Computed values

With r2SCANh, we obtain for SrMg₈Cd₁₅S₂₄ (P1) a computed Eg^SOC of 3.04 eV, a mass density of 3.83 g/cm^3 and an energy above the convex hull of competing phases of 26 meV atom⁻¹.
Calculations on Zn₈In₈SbP₇S₈ (P1) with HSE06 hybrid DFT yield a computed Eg^SOC of 1.32 eV, a mass density of 4.47 g/cm^3 and an energy above the convex hull of competing phases of 88 meV atom⁻¹.
Calculations on Ca8ZrTi7Te8O48 (P312) with r2SCANh yield a computed Eg^SOC of 4.05 eV, a mass density of 4.55 g/cm^3 and an energy above the convex hull of competing phases of 9 meV atom⁻¹.
With HSE06 hybrid DFT, we obtain for Ag16InAl7B8O32 (I-4) a computed Eg^SOC of 1.92 eV, a mass density of 6.15 g/cm^3 and an energy above the convex hull of competing phases of 83 meV atom⁻¹.